Computed values

m-ZrO2, Y_Zr-Nb_Zr complex, charge -1, spin 1/2, about C1 symmetry, nucleus: Zr with 7 O at 2.05 to 2.28 Å, 3.42 Å from the atom with the most spin by PBEsol on HSE06 geometries (remark: hardly checked against measurements for such a metal; the isotropic part is numerically unsure by about 3 MHz; the isotropic part lacks core polarization) => ⁹¹Zr isotropic hyperfine coupling constant -12.6 MHz
HfZrO4 (space group Pc), Ta_Hf, polar orthorhombic phase, Hf and Zr in alternate (001) planes, charge 0, spin 1/2, about C1 symmetry, nucleus: Zr with 7 O at 2.04 to 2.26 Å, 3.92 Å from the atom with the most spin by DD-PBE0 on HSE06 geometries (remark: hardly checked against measurements for such a metal; the isotropic part is numerically unsure by about 3 MHz; the isotropic part lacks core polarization) => ⁹¹Zr isotropic hyperfine coupling constant -3.78 MHz